Within r2SCAN meta-GGA, Fe8Ga in I4/mmm, no. 139 is found to have a formation enthalpy of -0.04 eV atom⁻¹.
Within r2SCAN+rVV10, ordered GeSe0.5S0.5 in R3m, no. 160 is found to have a formation enthalpy of -0.25 eV atom⁻¹.
Within r2SCAN meta-GGA, Li4Mg2GeSi3Te4S8 in P1 is found to have a formation enthalpy of -0.94 eV atom⁻¹.
MgB2O4 in P21 was studied in r2SCAN meta-GGA, where its formation enthalpy equals -2.74 eV atom⁻¹.
Within r2SCAN meta-GGA, Na3Mg2Zr8Cd3N4 in P-6m2, no. 187 is found to have a formation enthalpy of -0.82 eV atom⁻¹.
Within r2SCAN meta-GGA, La2AlRhO6 in P2_1/c, no. 14 is found to have a formation enthalpy of -2.99 eV atom⁻¹.
Ni4GaGe3 in P2_1/m, no. 11 was studied in r2SCAN meta-GGA, where its formation enthalpy equals -0.28 eV atom⁻¹.
Within r2SCAN+rVV10, KTlIn2Se4 in P4/mcc, no. 124 is found to have a formation enthalpy of -0.89 eV atom⁻¹.
BaSrSn2S4 in Pc was studied in r2SCANh, where its formation enthalpy equals -1.50 eV atom⁻¹.
ordered Cs0.5Li0.5Sn in P1, no. 1 was studied in r2SCAN+rVV10, where its formation enthalpy equals -0.36 eV atom⁻¹.
Measurements on MgAl2O4 (spinel, Fd-3m) find a formation enthalpy of -549.5 kcal/mol (298.15 K, activity-corrected Al-Mg melt equilibrium). Within r2SCAN meta-GGA, MgAl2O4 in R-3m, no. 166 is found to have a formation enthalpy of -3.09 eV atom⁻¹.
KSr5Mn6O18 in P6_3/mcm, no. 193 was studied in r2SCAN meta-GGA, where its formation enthalpy equals -2.48 eV atom⁻¹.
Within r2SCAN+rVV10, SrSnSe2 in Fd-3m, no. 227 is found to have a formation enthalpy of -1.36 eV atom⁻¹.
LuZnBe(PO4)F4 in Cm was studied in r2SCAN meta-GGA, where its formation enthalpy equals -3.09 eV atom⁻¹.
Within r2SCAN meta-GGA, Hf2Zr6B5AsN4 in P6_3/mmc, no. 194 is found to have a formation enthalpy of -1.36 eV atom⁻¹.
NbSCl in Pnnm was studied in HSE06+D3, where its formation enthalpy equals -1.38 eV atom⁻¹.
CaCo3V4O12 in P1 was studied in r2SCAN+U, where its formation enthalpy equals -2.21 eV atom⁻¹.
Ti5Ta in P6/mmm was studied in DFT (PBEsol), where its formation enthalpy equals 0.04 eV atom⁻¹.
Within r2SCAN+rVV10, Cs5HgCl4 in P4/mmm is found to have a formation enthalpy of -1.89 eV atom⁻¹.
Ti8Ru8Ir8Ga7Si in F-43m, no. 216 was studied in r2SCAN meta-GGA, where its formation enthalpy equals -0.88 eV atom⁻¹.
KAg2SbS4 in I-42m, no. 121 was studied in r2SCAN+rVV10, where its formation enthalpy equals -0.48 eV atom⁻¹.
ordered MoTe1.5Se0.5 in Cmce, no. 64 was studied in r2SCAN+rVV10, where its formation enthalpy equals -0.41 eV atom⁻¹.
ScCoGe in P-62m, no. 189 was studied in r2SCAN meta-GGA, where its formation enthalpy equals -0.67 eV atom⁻¹.
Within r2SCAN meta-GGA, CeHfN2 in R-3m, no. 166 is found to have a formation enthalpy of -1.88 eV atom⁻¹.
Al2VO4 in P4122 was studied in r2SCAN meta-GGA, where its formation enthalpy equals -2.99 eV atom⁻¹.
BiZr31O64 in Cm, no. 8 was studied in r2SCAN meta-GGA, where its formation enthalpy equals -3.63 eV atom⁻¹.
Within HSE06 hybrid DFT, Hf2TaO5N in P2_1/c, no. 14 is found to have a formation enthalpy of -3.07 eV atom⁻¹.
LiMg2ZnInO5 in P1 was studied in r2SCAN meta-GGA, where its formation enthalpy equals -2.23 eV atom⁻¹.
Within DFT (PBEsol), BaLaAlTiO6 in P4bm, no. 100 is found to have a formation enthalpy of -3.28 eV atom⁻¹.
Within r2SCAN meta-GGA, K4Li4Mo3Se7 in Fm-3m is found to have a formation enthalpy of -1.07 eV atom⁻¹.
Within r2SCAN meta-GGA, KTi4GeO2Te2 in Amm2, no. 38 is found to have a formation enthalpy of -1.65 eV atom⁻¹.
Within HSE06 hybrid DFT, Ba2PbO4 in Cmce is found to have a formation enthalpy of -2.00 eV atom⁻¹.